Calculated properties

## diamond(100)-(2×1) with 1 H per dimer carbon (2 per dimer), etch step (*C)2(*CH)CH + H2O(g) → (*C)2(*CH)C(OH) + H2(g) (H2O replacing H), simulation box with 1.01 nm² in-plane area
r²SCAN+rVV10 results
remark: charges from the smooth valence density
Bader effective charge of the reacting C atom at the reaction's saddle point: 0.02 e
Bader effective charge of the reacting O atom at the reaction's saddle point: -1.22 e